crystal; symmetry; functional; remark; E_mix (ref. AgHg2InSe4 and AgHg2InTe4, both I-42m) [meV per atom]
AgHg2InTe3Se; Cm, #8; HSE06 hybrid DFT; -; 6.012
AgHg2InTeSe3; Cm, #8; DFT-LDA; doubtful: it includes the strain energy of another functional's geometry; 5.841